Compound & Symmetry & Case & Method & Remark & Result \\
\hline
LuNiZn4 & F-43m & on the lattice of LuRuZn4 & DFT-r2SCAN & - & average nearest-neighbor distance ⟨dNN⟩ 2.641 Å; average distance from the Ni site to its 16 nearest neighbors 2.974 Å \\
TiNBr & R-3m & on the lattice of ZrNBr & r²SCAN+D3(BJ) & - & average nearest-neighbor distance ⟨dNN⟩ 2.202 Å; average distance from the Ti site to its 4 nearest neighbors 2.074 Å \\
Cd2HgO3 & C2/m & on the lattice of Mg2HgO3 & DFT-r2SCAN & - & average nearest-neighbor distance ⟨dNN⟩ 2.209 Å; average distance from the Cd site to its 6 nearest neighbors 2.223 Å \\
Sn2TiS3Te3 & P3m1 & - & r²SCAN+rVV10 & doubtful: two programs disagree under rev-vdW-DF2 & average nearest-neighbor distance ⟨dNN⟩ 2.692 Å; unit-cell edge length a 3.788 Å; unit-cell edge length c 19.12 Å \\
Li2Ti7Nb6O30 & P3 & -4.5% uniaxial strain along [1-100], other dimensions held & DFT-HSE06 & - & average nearest-neighbor distance ⟨dNN⟩ 1.846 Å; minimum first-shell coordination distance d_min of Li 1.860 Å; longest center-to-vertex distance in the Li coordination polyhedron 1.984 Å \\
Sc2Pd3Ag & P4mm & +2% biaxial strain in the (001) plane, other dimensions held & DFT-r2SCAN & - & average nearest-neighbor distance ⟨dNN⟩ 2.822 Å; minimum first-shell coordination distance d_min of Pd 2.764 Å; longest center-to-vertex distance in the Pd coordination polyhedron 3.485 Å \\
Mo2O3 & R-3c & +2% uniaxial strain along [11-20], other dimensions held & DFT-r2SCAN & - & average nearest-neighbor distance ⟨dNN⟩ 2.060 Å; minimum first-shell coordination distance d_min of O 2.060 Å; longest center-to-vertex distance in the O coordination polyhedron 2.144 Å \\
ZrTi4Ir & C2/m & +2.25% biaxial strain in the (001) plane, other dimensions held & DFT-r2SCAN & - & average nearest-neighbor distance ⟨dNN⟩ 2.680 Å; minimum first-shell coordination distance d_min of Zr 2.810 Å; longest center-to-vertex distance in the Zr coordination polyhedron 3.285 Å \\
ordered Ga0.5Al0.5As & P-4m2 & +1.8% shear strain between [100] and [001] & DFT-PBEsol & - & average nearest-neighbor distance ⟨dNN⟩ 2.445 Å; minimum first-shell coordination distance d_min of As 2.442 Å; longest center-to-vertex distance in the As coordination polyhedron 2.465 Å \\
ScTiPd & P-62m & on the lattice of ScTiNi & DFT-r2SCAN & - & average nearest-neighbor distance ⟨dNN⟩ 2.539 Å; mean distance between the Pd site and its first-shell neighbors 2.580 Å \\
W3S2Se2Te2 & P3m1 & -3% biaxial strain in the (0001) plane, other dimensions held & r²SCAN+D3(BJ) & - & average nearest-neighbor distance ⟨dNN⟩ 2.538 Å; minimum first-shell coordination distance d_min of W 2.416 Å; longest center-to-vertex distance in the W coordination polyhedron 2.681 Å \\
ordered Mg0.25Cd0.25Hg0.5Se & P4mm & on the lattice of MgCdHg2S4 & DFT-r2SCAN & - & average nearest-neighbor distance ⟨dNN⟩ 2.681 Å; average distance from the Se site to its 6 nearest neighbors 2.729 Å \\